Computed values

r2SCAN predicts that FeCoSi (iron cobalt silicide) [F-43m, #216] has a magnetic moment of 1.00 μB per atom.

r2SCAN predicts that ThFeCH [Pmmm] has a shear modulus G of 89 GPa and a Young's modulus of 222 GPa.

r²SCAN+rVV10 gives FeSc2TaS6 (iron scandium tantalum sulfide) [R3, #146] an average volume per atom of 19.3 A^3/atom.

r²SCAN+rVV10 predicts that CoGaSb2 (cobalt gallium antimonide) [P21/c, #14] has a mass per unit volume of 7.87 g/cm3, an energy relative to competing phases of 115 meV atom⁻¹, a cohesive energy E_c of 3.47 eV atom⁻¹ and a density of states at the Fermi level of 0.16 per eV per atom.

r2SCAN predicts that SiB12C2 [Cm, #8] has an average volume per atom of 7.6 A^3/atom.

r²SCAN+rVV10 predicts that Ag3AlP2 [P21] has a formation enthalpy of -0.18 eV atom⁻¹.

r2SCAN predicts that MgAl2TiO6 [P1] has a mass per unit volume of 3.73 g/cm3, an energy relative to competing phases of 33 meV atom⁻¹ and a cohesive energy E_c of 6.31 eV atom⁻¹.

r²SCAN+U predicts that LiSc4AlO8 (lithium scandium aluminum oxide) [P63mc, #186] (non-spin-polarized) has an average volume per atom of 11.2 A^3/atom.